C$_{14}$H$_{34}$CuN$_4$O$_{18}$S$_2$ (space group P-1); r²SCAN+rVV10; other spins edge below the valence band top: 0.59 eV; other spins edge above the conduction band bottom: 1.75 eV
Na2AgNiO4 (space group P2/m); r²SCAN+U; other spins edge below the valence band top: 0.05 eV; other spins edge above the conduction band bottom: 0.04 eV
C$_{18}$H$_{14}$MnN$_8$O$_4$ (space group P-1); r²SCAN+rVV10; other spins edge below the valence band top: 0.80 eV; other spins edge above the conduction band bottom: 0.24 eV
Mg$_2$MnSnO$_6$ (space group R3); r²SCAN+U; other spins edge below the valence band top: 0.11 eV; other spins edge above the conduction band bottom: 0.90 eV
EuAgW$_2$O$_8$ (space group C2/m); r2SCAN; other spins edge below the valence band top: 0.04 eV; other spins edge above the conduction band bottom: 3.00 eV
Mg$_2$HfVO$_6$ (space group P1); r²SCAN+U; other spins edge below the valence band top: 1.67 eV; other spins edge above the conduction band bottom: 0.75 eV
C14H20MnN2O10 (space group P-1); r²SCAN+rVV10; other spins edge below the valence band top: 1.62 eV; other spins edge above the conduction band bottom: 0.05 eV
V2O(PO4)2 (space group Pnma); r²SCAN+U; other spins edge below the valence band top: 1.16 eV; other spins edge above the conduction band bottom: 0.88 eV
C$_6$H$_4$CuN$_4$O$_2$ (space group P2$_1$2$_1$2$_1$); r²SCAN+rVV10; other spins edge below the valence band top: 0.21 eV; other spins edge above the conduction band bottom: 1.51 eV
CoFeO(BO$_3$) warwickite; r²SCAN+U; other spins edge below the valence band top: 0.07 eV; other spins edge above the conduction band bottom: 2.03 eV
Rb2TlIrO4 (space group I-4m2); r2SCAN; other spins edge below the valence band top: 1.03 eV; other spins edge above the conduction band bottom: 0.43 eV
In$_2$CrF$_5$ (space group P-1); r²SCAN+U; other spins edge below the valence band top: 0.19 eV; other spins edge above the conduction band bottom: 0.70 eV
RbKNbCl6 (space group P-31c); r²SCAN+rVV10; other spins edge below the valence band top: 2.48 eV; other spins edge above the conduction band bottom: 0.44 eV
Fr$_2$LiCmBr$_6$ (space group Fm-3m); r²SCAN+rVV10; other spins edge below the valence band top: 0.14 eV; other spins edge above the conduction band bottom: 0.96 eV
KGdP$_4$O$_{12}$ (space group C2/c); r2SCAN; other spins edge below the valence band top: 0.00 eV; other spins edge above the conduction band bottom: 1.16 eV
VSbS$_3$ (space group Pnma); r²SCAN+rVV10; other spins edge below the valence band top: 0.75 eV; other spins edge above the conduction band bottom: 0.15 eV